DFT results

Task: estimate the DFT-LDA result for Zr2B (R3m).
Answer: density of states within about 0.4 eV of the Fermi level 0.848 states/eV per atom

Q: What does DFT (PBEsol) give for MgMnSe2 (No. 115)?
A: The volume is 25.3 Å³/atom.